Formula & Case & Theory & Remark & Shortest interfacial Ti-Co bond, adsorbate Ti to substrate Co [angstrom] \\
\hline
TiCl$_4$ on bare CoSi$_2$(111) terminated by a Si-Co-Si trilayer & coverage 0.91 × 10¹⁴ cm⁻², molecular state & vdW-DF2 & at best metastable, as a reacted form is lower in r2SCAN+rVV10 & 2.51 \\